Computed values

At the r2SCAN level, the O-O pair (OP–OP) in InP (charge 0, C2v symmetry, local vibrational mode: the 5th highest of 5, shared by the defect's O and O, in a phonon gap) shows a tilt of the oscillation direction away from ⟨111⟩ for the other O atom of the defect complex of 4 deg.